Simulation summary

- Al2SbAs (P-4m2), Zn_i, alloy with ordered site occupancies, growth conditions best suited to forming the defect, μ_Zn − μ_Zn(elemental) = 0 eV: r2SCAN+rVV10 with HSE06 band edges (remark: a lower state may be missing; not checked against measurements) formation energy with Fermi level at valence band top (charge +2) 0.64 eV, formation energy with Fermi level at valence band top (charge +1) 1.01 eV, formation energy with Fermi level at valence band top (charge 0) 1.88 eV, formation energy with Fermi level in mid gap 1.68 eV
- O vacancy near the a-SiO2/monolayer-MoS2 interface, 8.0 Å into the amorphous SiO2 from interface 1, total charge 0, reaction: Si-Si + H2O → Si-OH + H-Si: HISS (remark: one path at one site in one model; may include a change elsewhere in the stack; not checked against measurements) forward barrier 1.00 eV, reverse barrier 3.32 eV, reaction energy (final less initial state) -2.31 eV